At the PBE0-D3(BJ) level, gaseous MgCp(OH) shows a shortest Mg-C bond length (center to ligand) of 2.300 Å, a largest Mg-C separation between central Mg and a ligand C of 2.308 Å, a d(Mg-O), centre to ligand of 1.790 Å, an intrinsic atomic orbital charge on the central Mg of 1.76 e and a Bader charge of the central Mg atom of 1.73 e. According to ωB97X-D3(BJ), gaseous MgCpBr⁻ (doublet, anion of: bromo(cyclopentadienyl)magnesium) has a min. Mg-C distance (centre to ligand) of 2.408 Å, a longest Mg–C distance from the central atom to a ligand of 2.536 Å, a Mg–Br interatomic distance of 2.517 Å and a Br–Mg–Cp(centroid) angle of 124 degrees.